DFT results

## Li7Ge2 (space group #65)
r2SCAN results
energy width ΔE of the hyperbolic window: 0.44 eV
mean imaginary dielectric constant ε₂ due to interband transitions at wavelengths of 800 to 2500 nm: 11

## PdInSn (space group #69)
r2SCAN results
energy width ΔE of the hyperbolic window: 0.00 eV
mean imaginary dielectric constant ε₂ due to interband transitions at wavelengths of 800 to 2500 nm: 41

## LaY2ZrO (space group #123)
r2SCAN results
energy width ΔE of the hyperbolic window: 0.00 eV
mean imaginary dielectric constant ε₂ due to interband transitions at wavelengths of 800 to 2500 nm: 38

## La2NiRu (space group Amm2)
r2SCAN results
energy width ΔE of the hyperbolic window: 0.00 eV
mean imaginary dielectric constant ε₂ due to interband transitions at wavelengths of 800 to 2500 nm: 51

## YNi6Zn6 (space group #71)
r2SCAN results
energy width ΔE of the hyperbolic window: 0.00 eV
mean imaginary dielectric constant ε₂ due to interband transitions at wavelengths of 800 to 2500 nm: 47

## ScIr2Zn (space group P4/mmm)
r2SCAN results
energy width ΔE of the hyperbolic window: 0.03 eV
mean imaginary dielectric constant ε₂ due to interband transitions at wavelengths of 800 to 2500 nm: 36

## Ca2Pt2Cu (space group #71)
r2SCAN results
energy width ΔE of the hyperbolic window: 0.00 eV
mean imaginary dielectric constant ε₂ due to interband transitions at wavelengths of 800 to 2500 nm: 22

## Au3GaSn2 (space group I4/mmm)
r2SCAN results
energy width ΔE of the hyperbolic window: 0.00 eV
mean imaginary dielectric constant ε₂ due to interband transitions at wavelengths of 800 to 2500 nm: 30

## Y6Pd2Au (space group #71)
r2SCAN results
energy width ΔE of the hyperbolic window: 0.00 eV
mean imaginary dielectric constant ε₂ due to interband transitions at wavelengths of 800 to 2500 nm: 39

## BaPd2In2 (space group I4/mmm)
r2SCAN results
energy width ΔE of the hyperbolic window: 0.00 eV
mean imaginary dielectric constant ε₂ due to interband transitions at wavelengths of 800 to 2500 nm: 40

## Ta2VMo (space group #123)
r2SCAN results
energy width ΔE of the hyperbolic window: 0.00 eV
mean imaginary dielectric constant ε₂ due to interband transitions at wavelengths of 800 to 2500 nm: 53

## Ca2GaBi2 (space group #36)
r2SCAN+rVV10 results
energy width ΔE of the hyperbolic window: 0.55 eV
mean imaginary dielectric constant ε₂ due to interband transitions at wavelengths of 800 to 2500 nm: 5.7

## LaY2Ni4Ga2 (space group C2/m)
r2SCAN results
energy width ΔE of the hyperbolic window: 0.00 eV
mean imaginary dielectric constant ε₂ due to interband transitions at wavelengths of 800 to 2500 nm: 37

## LaNi5P2 (space group #71)
r2SCAN results
energy width ΔE of the hyperbolic window: 0.00 eV
mean imaginary dielectric constant ε₂ due to interband transitions at wavelengths of 800 to 2500 nm: 34

## Y3Mg7Ru (space group P63/mmc)
r2SCAN results
energy width ΔE of the hyperbolic window: 0.00 eV
mean imaginary dielectric constant ε₂ due to interband transitions at wavelengths of 800 to 2500 nm: 57

## La3Zn2Ga (space group #65)
r2SCAN results
energy width ΔE of the hyperbolic window: 0.00 eV
mean imaginary dielectric constant ε₂ due to interband transitions at wavelengths of 800 to 2500 nm: 34

## Zr2Cu (space group I4/mcm)
r2SCAN results
energy width ΔE of the hyperbolic window: 0.00 eV
mean imaginary dielectric constant ε₂ due to interband transitions at wavelengths of 800 to 2500 nm: 56

## CaZn12 (space group I4/mmm)
r2SCAN results
energy width ΔE of the hyperbolic window: 0.00 eV
mean imaginary dielectric constant ε₂ due to interband transitions at wavelengths of 800 to 2500 nm: 57

## Sc3NiRh (space group P21/m)
r2SCAN results
energy width ΔE of the hyperbolic window: 0.00 eV
mean imaginary dielectric constant ε₂ due to interband transitions at wavelengths of 800 to 2500 nm: 39

## LaScMgZn (space group #99)
r2SCAN results
energy width ΔE of the hyperbolic window: 0.00 eV
mean imaginary dielectric constant ε₂ due to interband transitions at wavelengths of 800 to 2500 nm: 43

## Cu2Zn3 (space group #74)
r2SCAN results
energy width ΔE of the hyperbolic window: 0.00 eV
mean imaginary dielectric constant ε₂ due to interband transitions at wavelengths of 800 to 2500 nm: 42

## Sc2Zn3Ge3 (space group #47)
r2SCAN results
energy width ΔE of the hyperbolic window: 0.00 eV
mean imaginary dielectric constant ε₂ due to interband transitions at wavelengths of 800 to 2500 nm: 49

## ZrPd3In2 (space group #164)
r2SCAN results
energy width ΔE of the hyperbolic window: 0.00 eV
mean imaginary dielectric constant ε₂ due to interband transitions at wavelengths of 800 to 2500 nm: 34

## MgNi3In2 (space group #65)
r2SCAN results
energy width ΔE of the hyperbolic window: 0.00 eV
mean imaginary dielectric constant ε₂ due to interband transitions at wavelengths of 800 to 2500 nm: 17